Simulation summary

Bi₂O₂ICl in P4mm
functional: r2SCAN+D4
electron effective mass: 0.39 m₀

AgReO4 in P3121, compare: structure
functional: RPBE against the same structure
RPBE energy above the lower-energy polymorph in the attempt's report: -52 meV atom⁻¹

LiRaP in P4/nmm
functional: r2SCAN+rVV10 with independent particles and HSE06's gap
ε∞ (IPA): 8.57
variation of the optical absorption onset with polarisation: 0.57 eV
linear absorption coefficient at a wavelength of 589 nm: 4.88 per μm

ZnMg₂BN₃ in R3m
functional: DFT-HSE06
computed energy gap: 2.1 eV

MgHgPb in P4mm
functional: DFT-r2SCAN
net magnetic moment μ: 0.0 μB per atom

Rb2LiPS4 in C2/c
functional: DFT-r2SCAN
ΔE vs. competing phases: -34 meV atom⁻¹

PbGe₃Se₄ in R3m
functional: vdW-DF3-opt2
E_f: -0.3 eV per atom

Mn₃GeH in Pm3̄m
functional: DFT-r2SCAN
volume: 11 Å³/atom

SnO₂H₂ in C2/c
functional: r2SCAN+rVV10
E_f: -1.2 eV per atom
measured: SnO2H2 (phase not stated): formation enthalpy = -561.1 kJ/mol (298 K, precipitated)

ZnNiLa in P6̄2m
functional: DFT-r2SCAN
minimum eigenvalue of the electron-phonon resistivity tensor ρe-ph at room temperature: 51.27 μΩ cm

BiTh in Cmcm
functional: DFT-r2SCAN
E_f: -0.7 eV per atom

RbBrF4 in I4/mcm
functional: DFT-r2SCAN
E_f: -1.7 eV per atom

LiKSiF₆ in P312
functional: DFT-r2SCAN
high-frequency dielectric constant: 1.80

K2SiO3 in Cmcm
functional: DFT-r2SCAN
remark: without LO-TO splitting
ω_max(Γ): 1021 1/cm

TiZrBa₂O₆ in Fm3̄m
functional: DFT-PBEsol
ρ: 6.27 g/cm3

AuCuRb₂Cl₆ in I4/mmm
functional: r2SCAN+rVV10
volume: 26 Å³/atom

Zn₄MgCa in F4̄3m
functional: DFT-r2SCAN
ρ: 5.05 g/cm3
ΔE vs. competing phases: 44 meV atom⁻¹
energy of cohesion: 1.83 eV per atom
density of states at the Fermi level: 0.34 per eV per atom

spinel magnesium scandium selenide in Fd3̄m
functional: DFT-r2SCAN
high-frequency dielectric constant: 6.64

NaRbTe in Pnma
functional: r2SCAN+rVV10
ρ: 3.69 g/cm3
ΔE vs. competing phases: -48 meV atom⁻¹
energy of cohesion: 2.70 eV per atom

Cu₂BaSb₂ in I4/mmm
functional: DFT-r2SCAN
hyperbolic bandwidth: 0.00 eV
C*: 7
CIELAB L*: 76
a*: -1
b*: 7
lowest plasma energy ħω_p over all polarisations: 2.74 eV

ReW in Pm3̄m
functional: DFT-r2SCAN
lowest Γ-point optical vibrational wavenumber: 71 1/cm
highest zone-centre vibrational wavenumber excluding the longitudinal-optical (LO) shift: 71 1/cm

ScTlS₂ in P6₃/mmc, element: Tl
functional: r2SCAN+rVV10, harmonic
frequency of the lowest-lying optic mode at the Brillouin-zone centre from r2SCAN with van der Waals interactions (negative when imaginary): 35 1/cm
highest Γ-point phonon frequency without LO-TO splitting (r2SCAN): 373 1/cm
lowest phonon frequency at cell-doubling wave vectors from r2SCAN (negative values denote imaginary modes): 24 1/cm
largest imaginary phonon frequency (r2SCAN, given as negative, 0 if none): 0 1/cm
max. phonon freq. (r2SCAN): 373 1/cm
r2SCAN phonon frequency averaged over all modes: 174 1/cm

MoOBr2 in C2/m
functional: optB86b-vdW
volume: 22 Å³/atom

In₂Ag₂SiSe₆ in Cc
functional: DD-RSH-CAM with spin-orbit coupling
computed excess of the smallest direct bandgap over the fundamental bandgap at the DD-RSH-CAM level: 0.00 eV

Pt₂PdIr₂Li₅ in P6̄m2
functional: r2SCAN+rVV10
ΔE vs. competing phases: 20 meV atom⁻¹
density of states at the Fermi level: 0.45 per eV per atom

ZnSrF₄ in I4₁/a, temperature: 300
functional: Boltzmann equation in r2SCAN
average lattice thermal conductivity at room temperature (r2SCAN): 1.86 W m-1 K-1
300 K lattice thermal conductivity (LTC) in the lowest-κ direction from r2SCAN Boltzmann transport calculations: 1.66 W m-1 K-1
κL anisotropy (max/min) at room temperature from the r²SCAN phonon BTE: 1.18
mean phonon Γ/ω at room temperature (r2SCAN BTE): 5.4 %
coherence fraction κC/(κP + κC) at room temperature from r2SCAN BTE calculations: 24 %

SrB₁₂H₁₂ (strontium closo-dodecaborate) in P31c
functional: DFT-HSE06
computed direct gap Eg^dir: 7.15 eV

RhNiH₂ in R3̄m
functional: DFT-r2SCAN
E_f: 0.0 eV per atom

MgCsSb in P4/nmm
functional: G0W0 with spin-orbit coupling
computed energy gap: 1.6 eV

Sr4N2HCl in R-3m
functional: r2SCAN+rVV10
net magnetic moment μ: 0.0 μB per atom

CsCl-type TlLa
functional: PBEsol with the coupling to phonons
γ: 6.47 mJ/(mol K²)

La₄O₄SeS in P3̄m1
functional: DD-r2SCANH with spin-orbit coupling
DD-r2SCANH minimum direct gap minus fundamental gap: 0.15 eV